First-principles data

| compound | case | method | remark | result |
|---|---|---|---|---|
| amorphous gallium-zinc oxide (1:1 Ga:Zn) | O atom (of a hydroxyl; neighbours Zn at 2.04 Å (which has 4 O), Zn at 2.08 Å (4 O), Zn at 2.15 Å (4 O); H at 0.983 Å; 0.98 Å from the defect) at interstitial H (charge +1; as a hydroxyl; nearest metals Zn at 2.4 Å, Zn at 2.5 Å, Zn at 2.5 Å, Ga at 3.0 Å and Zn at 3.0 Å) | HSE06 ΔSCF on r2SCAN geometries | a learned potential made the glass; without the cell's charged background, about 0.2 eV higher per unit of positive charge | O 1s core-level shift (CLS) from the mean O binding energy in the pristine film 1.53 eV |
| periclase (magnesium oxide) | F_O–Na_Mg center, charge 0, atom: O with 5 Mg at 2.00 to 2.09 Å and 1 Na at 2.19 Å, 2.2 Å from the defect | PBEsol ΔSCF on r2SCAN geometries | such values missed their lab check | change in oxygen 1s binding energy from its perfect-crystal value -0.45 eV |
| α-cristobalite SiO2(101) with 4.9 single silanols per nm² | O atom (in a molecule with no bond to the surface; bonded to S; accepting 2 H bonds from O) of intact adsorbed MeSO3H, coverage 0.61 per nm² | HSE06 ΔSCF on r2SCAN+rVV10 geometries | not checked against measurements | core-level O 1s binding-energy shift (relative to O bonded to S in gaseous MeSO3H, 1.43 Å from its heavy neighbour) -0.52 eV |
| amorphous multicomponent oxide with In, Ga and Zn cations in a mole ratio of 1:4:1 | O atom (neighbours Ga at 1.84 Å (which has 4 O), Ga at 1.89 Å (5 O), Ga at 2.22 Å (5 O); 3.43 Å from the defect) at an O vacancy (charge 0; the missing O was bonded to 3 Ga; nearest metals Ga at 1.5 Å, Ga at 1.6 Å, Ga at 2.6 Å, Ga at 3.5 Å and Zn at 3.5 Å) | r2SCAN ΔSCF | not checked against measurements; a learned potential made the glass | O 1s core-level shift (CLS) from the mean O binding energy in the pristine film -0.50 eV |
| am-Al2O3 with a surface OH concentration of 7.2 per nm² | O atom (bonded to C and Hf, and to Al of the surface) of intact adsorbed Hf(OEt)4, coverage 0.45 per nm² | PBEsol ΔSCF on r2SCAN+rVV10 geometries | not checked against measurements; one small patch, and a learned potential made the glass; the surface is metastable, as it has a lower form; a bond of the surface opens | core-level O 1s binding-energy shift (relative to O bonded to C and Hf in gaseous Hf(OEt)4, a mean over 4 such atoms) -0.47 eV |
| amorphous indium-zinc oxide (1:3 In:Zn) | O atom (of a hydroxyl; neighbours Zn at 2.06 Å (which has 4 O), In at 2.16 Å (5 O), In at 2.30 Å (6 O); H at 1.019 Å; 1.02 Å from the defect) at interstitial H (charge +1; as a hydroxyl; nearest metals Zn at 2.3 Å, Zn at 2.4 Å, In at 2.6 Å, In at 2.8 Å and In at 2.9 Å) | r2SCAN ΔSCF | a learned potential made the glass; without the cell's charged background, about 0.2 eV higher per unit of positive charge | O 1s core-level shift (CLS) from the mean O binding energy in the pristine film 1.53 eV |
| monoclinic zirconium dioxide | La_Zr–Y_Zr center, charge 0, atom: O with 1 O at 1.50 Å, 2 Zr at 2.13 to 2.82 Å, 1 Y at 2.20 Å and 1 La at 2.57 Å, 2.2 Å from the defect | HSE06 ΔSCF on r2SCAN geometries | such values missed their lab check | ΔE_B(O 1s) relative to the same site in the perfect lattice 3.50 eV; O 1s core-level binding energy shift relative to the average over O sites in the perfect crystal 3.25 eV |
| underdense amorphous InGaZnO4 of density 4.75 g/cm³ | O atom (neighbours In at 2.08 Å (which has 4 O), In at 2.10 Å (4 O), In at 2.17 Å (5 O); 2.58 Å from the defect) at an O vacancy holding one H (charge +1; as H on metal; the missing O was bonded to 2 In and 1 Ga; nearest metals Ga at 1.7 Å, In at 2.2 Å, In at 2.3 Å, Ga at 3.0 Å and Zn at 3.1 Å) | LAK ΔSCF on r2SCAN geometries | not checked against measurements; a learned potential made the glass; without the cell's charged background, about 0.2 eV higher per unit of positive charge | O 1s core-level shift (CLS) from the mean O binding energy in the pristine film -0.11 eV |